DFT results

Formula, Symmetry, Case, Theory, Remark, Result
CHfMoN₂Zr, Cmcm, at 16 GPa, DFT (PBEsol), -, cell volume per atom 10.7 Å³/atom
Br₃ClH₃I₂Li₃, Cm, -, DFT-LDA, -, alloy formation enthalpy from the Cm parent compounds LiHClBr and LiHIBr 4.942 meV per atom
AuPS₂, Pm, -, rev-vdW-DF2, -, formation energy per atom -0.16 eV/atom
AgAu₄Sn₃, Pmm2, -1% uniaxial strain along [001], rSCAN, -, density of electronic states g(E) within roughly 0.2 eV on either side of the Fermi level 0.365 states/eV per atom
AgAuMgY, F4̄3m, -, r2SCAN meta-GGA, -, cell volume per atom 20.7 Å³/atom
F₆KTa, R3̄m, -, rSCAN, doubtful: it includes the strain energy of another functional's geometry, formation energy per atom -3.50 eV/atom
K2NiBr5, I4mm, -, SevenNet-l3i5 (machine-learned potential), -, formation energy per atom -1.07 eV/atom
Fr2AgGaF6, Fm-3m, -0.75% biaxial strain in the (111) plane, HSE03, -, cell volume per atom 18.1 Å³/atom
AgCu₃Nb₆, Amm2, -2.25% biaxial strain in the (010) plane, HSE06 hybrid DFT, -, calculated bandgap 0.00 eV
S₄VW, Amm2, -, DFT-LDA, -, magnetization M 0.00 μ_B/atom
Ba₂HfO₆Pt, Fm3̄m, -, TASK, doubtful, directionally averaged hole effective mass (harmonic mean) 1.990 m_0
VRuIrPt, Pmmm, -, LDA (VWN), -, density of electronic states g(E) within roughly 0.2 eV on either side of the Fermi level 0.558 states/eV per atom; average vF 4.721 10⁵ m/s
MoPd₅, Cmmm, -, DFT (PBEsol), -, Debye characteristic temperature from elastic data 377.1 K
Zr2AuCd, P4mm, -, DFT (PBEsol), -, bulk modulus 121 GPa
Au₇Ni, Fm3̄m, -, EAM (force field), without LO-TO splitting, highest-frequency Γ mode without LO–TO splitting 137 cm-1
BiGaF6, R-3, -, PET-MAD-S 1.6 (machine-learned potential), -, elastic constant C44 35.80 GPa; Voigt-Reuss-Hill Poisson ratio ν_VRH 0.168; isotropic aggregate VP 2.875 km s⁻¹; polycrystalline shear wave velocity 1.816 km s⁻¹; Debye characteristic temperature from elastic data 244.5 K
Cd2Si2PSbAs2, C2, -, HISS+SOC, -, cell volume per atom 24.3 Å³/atom
RbMgAgTe2, I-4m2, +0.5% uniaxial strain along [001], DFT (PBEsol), without LO-TO splitting, highest-frequency Γ mode without LO–TO splitting 254 cm-1
AgC₄GaN₂P₂, Cmm2, -, DFT (PBEsol), -, formation energy per atom 0.82 eV/atom
CaMg2Ag3, P4/mmm, -, PET-OMat-S (machine-learned potential), -, formation energy per atom -0.25 eV/atom
AlC₂Ta₃ MAX phase, -, -, optB88-vdW, -, density of electronic states g(E) within roughly 0.4 eV on either side of the Fermi level 0.196 states/eV per atom
LaLu3O6, Pmn21, -, MACE-MPA-0+D3(BJ) (machine-learned potential), -, formation energy per atom -3.77 eV/atom
LaMnSi₂, Cmcm, -, r2SCAN meta-GGA, -, lowest zone-centre optic mode frequency (negative when imaginary) 101.6 cm-1
CuMgScTe₃, P2₁/m, -, PET-OMat-S (machine-learned potential), without LO-TO splitting, highest-frequency Γ mode without LO–TO splitting 226 cm-1
CuTa₂W₂, C2/m, -, r2SCAN+SOC, -, cell volume per atom 16.1 Å³/atom
phenacite-type Ge₃N₄, -, -, r2SCANh, -, calculated bandgap 3.59 eV
ordered Ga₀.₂₅Al₁.₇₅NAs, R3m, on the lattice of GaAl7N4P4, r2SCAN meta-GGA, -, density of electronic states g(E) within roughly 0.4 eV on either side of the Fermi level 0.090 states/eV per atom
AlCrNiTi, F4̄3m, -2.4% uniaxial strain along [001], HSE06 hybrid DFT, -, maximum site-projected spin moment 3.755 Bohr magnetons; strain-induced change in total energy 2.727 meV per atom; longitudinal stress in uniaxial tension (+) or compression (−) -2.655 GPa
TaZrMn4, F-43m, -, DFT-LDA, -, magnetization M 0.34 μ_B/atom
F₆GeHg, R3̄, -, SCAN+rVV10, -, effective mass of electrons 0.53 m_0
TiWTaC3, P3m1, -, r2SCAN meta-GGA, without LO-TO splitting, highest-frequency Γ mode without LO–TO splitting 666 cm-1
Co₃NiSi₄, R3, -, DFT (PBEsol), -, density of electronic states g(E) within roughly 0.2 eV on either side of the Fermi level 0.394 states/eV per atom